At the r²SCAN level, an O atom (bonded to 2 Ga and 1 Zn; 3.61 Å from the defect) at an O vacancy holding two H (charge 0; as two H on metals; the missing O was bonded to 2 Ga and 1 Zn; nearest metals Ga at 1.8 Å, Ga at 2.4 Å, Zn at 2.6 Å, Ga at 3.0 Å and Ga at 3.6 Å) in amorphous In-Ga-Zn-O (In:Ga:Zn = 1:4:1) (remark: such values missed their lab check; a learned potential made the glass; includes a lasting rearrangement of the glass) shows a quadrupole coupling C_Q of ¹⁷O of 5.57 MHz and a field-gradient asymmetry η of 0.62.

According to HSE06 on r2SCAN geometries, an O atom (bonded to 2 Ga and 1 Zn at 1.84 to 2.00 Å) in amorphous In-Ga-Zn-O (In:Ga:Zn = 1:3:2) (quenched structure 6, no defects) (remark: such values missed their lab check; a learned potential made the glass) has a quadrupole coupling C_Q of ¹⁷O of 5.03 MHz.

According to HSE06 on r2SCAN geometries, an O atom (bonded to 1 In, 1 Ga and 1 Zn; 3.57 Å from the defect) at interstitial H (charge +1; as a hydroxyl; nearest metals In at 2.7 Å, In at 2.8 Å, Zn at 2.9 Å, Zn at 2.9 Å and Ga at 3.1 Å) in amorphous In-Ga-Zn-O (In:Ga:Zn = 1:1:2) (remark: such values missed their lab check; a learned potential made the glass) has a quadrupole coupling C_Q of ¹⁷O of 3.98 MHz.

According to r²SCAN, an O atom (bonded to 1 In, 1 Ga and 2 Zn; 3.15 Å from the defect) at an O vacancy (charge 0; the missing O was bonded to 2 In, 1 Ga and 1 Zn; nearest metals Zn at 1.5 Å, Ga at 1.7 Å, In at 2.2 Å, In at 2.7 Å and In at 3.2 Å) in amorphous In-Ga-Zn-O (In:Ga:Zn = 3:2:1) (remark: such values missed their lab check; a learned potential made the glass; the sign means little, as η is near 1) has a quadrupole coupling C_Q of ¹⁷O of -1.41 MHz and a field-gradient asymmetry η of 0.92.

According to r²SCAN, an O atom (bonded to 3 Ga at 1.84 to 1.95 Å) in amorphous Ga-Zn mixed oxide with a molar Ga-to-Zn ratio of 2:1 (quenched structure 5, no defects) (remark: such values missed their lab check; a learned potential made the glass) has a quadrupole coupling C_Q of ¹⁷O of 5.88 MHz and a field-gradient asymmetry η of 0.10.

At the r²SCAN level, an O atom (bonded to 2 Ga and 1 Zn; 3.23 Å from the defect) at an O vacancy (charge 0; the missing O was bonded to 1 Ga and 3 Zn; nearest metals Zn at 1.6 Å, Zn at 1.6 Å, Zn at 1.9 Å, Ga at 2.2 Å and Ga at 3.2 Å) in amorphous Ga-Zn mixed oxide with a molar Ga-to-Zn ratio of 1:1 (remark: such values missed their lab check; a learned potential made the glass) shows a quadrupole coupling C_Q of ¹⁷O of 5.35 MHz and a field-gradient asymmetry η of 0.71.

According to HSE06 on r2SCAN geometries, an O atom (bonded to 2 Ga and 1 Zn at 1.83 to 1.95 Å) in amorphous In-Ga-Zn oxide (In:Ga:Zn = 1:2:1) (defect-free, quenched sample 8) (remark: such values missed their lab check; a learned potential made the glass) has a quadrupole coupling C_Q of ¹⁷O of 4.96 MHz.

According to r²SCAN, an O atom (bonded to 2 In and 2 Zn at 2.06 to 2.17 Å) in amorphous In-Ga-Zn-O (In:Ga:Zn = 2:1:3) (quenched structure 7, no defects) (remark: such values missed their lab check; a learned potential made the glass) has a quadrupole coupling C_Q of ¹⁷O of 3.37 MHz and a field-gradient asymmetry η of 0.20.

According to r²SCAN, an O atom (neighbours Zn at 2.03 Å (which has 3 O), In at 2.15 Å (6 O), In at 2.16 Å (6 O), In at 2.31 Å (6 O); 2.64 Å from the defect) at an O vacancy with one H 2.2 Å away (charge -1; as H on metal; the missing O was bonded to 2 Ga and 1 Zn; the metals nearest to the vacant site are Ga at 1.6 Å, Ga at 1.6 Å, Zn at 2.1 Å, Ga at 3.2 Å and Zn at 3.4 Å) in a-InGaZnO4 (cooling rate 3 K/ps) (remark: such values missed their lab check; a learned potential made the glass; metals trap two of the electrons, and in HSE06 such forms are almost never as stable as charge +1; the sign means little, as η is near 1) has a quadrupole coupling C_Q of ¹⁷O of 1.93 MHz and a field-gradient asymmetry η of 0.91.

According to LAK on r2SCAN geometries, an O atom (bonded to 4 Zn; 3.22 Å from the defect) at interstitial H (charge -1; as H on metal; nearest metals In at 1.8 Å, Zn at 2.7 Å, In at 2.8 Å, Zn at 2.9 Å and Zn at 2.9 Å) in amorphous In-Zn mixed oxide with a molar In-to-Zn ratio of 1:5 (remark: such values missed their lab check; a learned potential made the glass; usually not the lowest form at this charge; includes a lasting rearrangement of the glass) has a quadrupole coupling C_Q of ¹⁷O of 0.69 MHz.

According to HSE06 on r2SCAN geometries, an O atom (bonded to 2 In and 2 Ga; 3.37 Å from the defect) at an O vacancy with one H 3.2 Å away (charge -1; as H on metal; the missing O was bonded to 3 Ga; the metals nearest to the vacant site are Ga at 1.6 Å, In at 1.8 Å, Ga at 2.1 Å, Ga at 3.1 Å and Ga at 3.4 Å) in amorphous In-Ga mixed oxide with a molar In-to-Ga ratio of 1:5 (remark: such values missed their lab check; a learned potential made the glass; metals trap two of the electrons, and in HSE06 such forms are almost never as stable as charge +1) has a quadrupole coupling C_Q of ¹⁷O of 1.93 MHz.

At the r²SCAN level, an O atom (bonded to 3 In; 2.73 Å from the defect) at an O vacancy (charge +2; the missing O was bonded to 2 In, 1 Ga and 1 Zn; nearest metals In at 2.3 Å, Zn at 2.3 Å, In at 2.9 Å, Ga at 2.9 Å and Ga at 3.4 Å) in amorphous In-Ga-Zn oxide (In:Ga:Zn = 2:3:1) (remark: such values missed their lab check; a learned potential made the glass) shows a quadrupole coupling C_Q of ¹⁷O of 5.37 MHz and a field-gradient asymmetry η of 0.44.

At the r²SCAN level, an O atom (bonded to 1 In and 2 Ga; 3.24 Å from the defect) at an O vacancy (charge +2; the missing O was bonded to 1 In and 2 Ga; nearest metals Ga at 2.2 Å, Ga at 2.3 Å, In at 2.5 Å, Ga at 2.8 Å and Ga at 3.6 Å) in amorphous In-Ga mixed oxide with a molar In-to-Ga ratio of 1:1 (remark: such values missed their lab check; a learned potential made the glass) shows a quadrupole coupling C_Q of ¹⁷O of 4.97 MHz and a field-gradient asymmetry η of 0.13.

At the LAK on r2SCAN geometries level, an O atom (bonded to 3 In and 1 Ga; 3.11 Å from the defect) at interstitial H (charge -1; as a hydroxyl; nearest metals Ga at 2.3 Å, Ga at 2.4 Å, In at 2.8 Å, In at 3.0 Å and In at 3.1 Å) in amorphous In-Ga mixed oxide with a molar In-to-Ga ratio of 3:1 (remark: such values missed their lab check; a learned potential made the glass; it may ionize in a larger cell; metals trap two of the electrons, and in HSE06 such forms are almost never as stable as charge +1) shows a quadrupole coupling C_Q of ¹⁷O of 2.09 MHz.

According to LAK on r2SCAN geometries, an O atom (bonded to 2 In and 1 Ga; 2.50 Å from the defect) at an O vacancy holding one H (charge -1; as H on metal; the missing O was bonded to 2 In and 1 Ga; nearest metals Ga at 1.9 Å, In at 2.1 Å, In at 2.3 Å, In at 3.2 Å and Ga at 3.3 Å) in amorphous In-Ga mixed oxide with a molar In-to-Ga ratio of 2:1 (remark: such values missed their lab check; a learned potential made the glass; metals trap two of the electrons, and in HSE06 such forms are almost never as stable as charge +1; the sign means little, as η is near 1) has a quadrupole coupling C_Q of ¹⁷O of 3.05 MHz.

According to HSE06 on r2SCAN geometries, an O atom (bonded to 3 Ga; 3.85 Å from the defect) at interstitial H (charge +1; as a hydroxyl; nearest metals Ga at 2.4 Å, Zn at 2.6 Å, Ga at 2.6 Å, Zn at 3.1 Å and Ga at 3.1 Å) in amorphous Ga-Zn mixed oxide with a molar Ga-to-Zn ratio of 5:1 (remark: such values missed their lab check; a learned potential made the glass; includes a lasting rearrangement of the glass) has a quadrupole coupling C_Q of ¹⁷O of 5.36 MHz.

At the HSE06 on r2SCAN geometries level, an O atom (bonded to 3 Ga; 2.70 Å from the defect) (the higher in coupling of 2 such) at interstitial H (charge -1; as H on metal; nearest metals Ga at 1.6 Å, Ga at 2.0 Å, Ga at 2.7 Å, Ga at 2.9 Å and Ga at 2.9 Å) in amorphous Ga2O3 (remark: such values missed their lab check; a learned potential made the glass; usually not the lowest form at this charge) shows a quadrupole coupling C_Q of ¹⁷O of 5.81 MHz.

According to LAK on r2SCAN geometries, an O atom (bonded to 3 In and 1 Ga; 2.37 Å from the defect) at an O vacancy holding one H (charge -1; as H on metal; the missing O was bonded to 2 In and 1 Ga; nearest metals Ga at 1.6 Å, In at 1.6 Å, In at 2.8 Å, Ga at 3.2 Å and Zn at 3.5 Å) in amorphous In-Ga-Zn-O (In:Ga:Zn = 2:1:2) (remark: such values missed their lab check; a learned potential made the glass; it may ionize in a larger cell; metals trap two of the electrons, and in HSE06 such forms are almost never as stable as charge +1) has a quadrupole coupling C_Q of ¹⁷O of -1.10 MHz.

At the r²SCAN level, an O atom (bonded to 2 In and 1 Ga; 2.89 Å from the defect) at an O vacancy (charge +2; the missing O was bonded to 4 In; nearest metals In at 2.2 Å, In at 2.5 Å, In at 2.6 Å, In at 2.7 Å and In at 3.1 Å) in amorphous In-Ga-Zn-O (In:Ga:Zn = 3:1:1) (remark: such values missed their lab check; a learned potential made the glass) shows a quadrupole coupling C_Q of ¹⁷O of 5.17 MHz and a field-gradient asymmetry η of 0.58.

According to HSE06 on r2SCAN geometries, an O atom (bonded to 2 In and 1 Zn; 3.27 Å from the defect) at two interstitial H from a split H2 (charge 0; as one H on metal and a hydroxyl; the metals nearest to either H are In at 1.8 Å, Zn at 2.3 Å, Zn at 2.4 Å, In at 2.8 Å and In at 2.8 Å) in amorphous In-Zn oxide (In:Zn = 5:1) (remark: such values missed their lab check; a learned potential made the glass) has a quadrupole coupling C_Q of ¹⁷O of 3.97 MHz.

At the HSE06 on r2SCAN geometries level, an O atom (bonded to 1 Ga and 2 Zn; 3.06 Å from the defect) at an O vacancy with one H 2.4 Å away (charge -1; as H on metal; the missing O was bonded to 4 Zn; the metals nearest to the vacant site are Zn at 1.6 Å, Zn at 1.6 Å, Zn at 1.8 Å, Zn at 2.3 Å and Zn at 3.2 Å) in amorphous Ga-Zn oxide (Ga:Zn = 1:5) (remark: such values missed their lab check; a learned potential made the glass; the structure isn't a minimum in HSE06; it may ionize in a larger cell; metals trap two of the electrons, and in HSE06 such forms are almost never as stable as charge +1) shows a quadrupole coupling C_Q of ¹⁷O of 4.93 MHz.

At the r²SCAN level, an O atom (bonded to 1 Ga and 3 Zn; 3.65 Å from the defect) at interstitial H (charge +1; as a hydroxyl; nearest metals Zn at 2.2 Å, Zn at 2.4 Å, Ga at 2.4 Å, In at 2.7 Å and Zn at 2.8 Å) in amorphous In-Ga-Zn-O (In:Ga:Zn = 1:3:6) (remark: such values missed their lab check; a learned potential made the glass) shows a quadrupole coupling C_Q of ¹⁷O of 2.49 MHz and a field-gradient asymmetry η of 0.39.

At the r²SCAN level, an O atom (bonded to 2 In and 2 Ga at 1.94 to 2.23 Å) in amorphous In-Ga oxide (In:Ga = 1:2) (defect-free, quenched sample 4) (remark: such values missed their lab check; a learned potential made the glass) shows a quadrupole coupling C_Q of ¹⁷O of -2.85 MHz and a field-gradient asymmetry η of 0.36.

At the r²SCAN level, an O atom (bonded to 1 In and 3 Zn; 2.92 Å from the defect) at an O vacancy holding one H (charge +1; as H on metal; the missing O was bonded to 4 Zn; nearest metals Zn at 1.9 Å, Zn at 1.9 Å, Zn at 2.0 Å, Zn at 2.5 Å and Zn at 3.5 Å) in amorphous In-Zn mixed oxide with a molar In-to-Zn ratio of 1:2 (remark: such values missed their lab check; a learned potential made the glass; the sign means little, as η is near 1) shows a quadrupole coupling C_Q of ¹⁷O of -1.69 MHz and a field-gradient asymmetry η of 0.96.